DFT results

When CaSrNCl [#164] is calculated with HSE06 hybrid DFT (remark: doubtful: it includes the strain energy of another functional's geometry), the formation energy is -1.53 eV/atom.
When Mg3ZnO4 [R-3m] (+0.8% uniaxial strain along [1-100]) is calculated with HSE06 hybrid DFT, the calculated band gap is 5.14 eV.
We ran r2SCAN meta-GGA on PdAuTi6 [#200] and found that its density is 7.555 g/cm³, its mean distance to the nearest neighbour is 2.592 Å, its lattice constant a is 5.063 Å and its mean distance from the Au site to its 12 nearest neighbours is 2.835 Å.
When S [P3221] is calculated with r2SCAN+D3(BJ), the lowest optical phonon at the zone centre (negative if imaginary) is 22.72 cm⁻¹.
When Al2ScN3 [#44] is calculated with DFT (PBEsol) (remark: without LO-TO splitting), the highest zone-center phonon frequency is 674 cm-1.
When Al2FeMn [#123] (+2% biaxial strain in the (100) plane) is calculated with DFT (PBEsol) (remark: without LO-TO splitting), the highest zone-center phonon frequency is 340 cm-1.
We ran optB86b-vdW on ZnAu3 [#187] and found that its density of states within about 0.2 eV of the Fermi level is 0.311 states/eV per atom, its mean Fermi velocity is 9.690 10⁵ m/s, its shear modulus (Hill average) is 24.86 GPa, its Young's modulus (Hill average) is 70.41 GPa, its elastic constant C11 is 159.1 GPa and its elastic constant C12 is 128.1 GPa.
We ran r2SCAN meta-GGA on Al3ZnBa [#107] and found that its volume is 22.7 Å³/atom.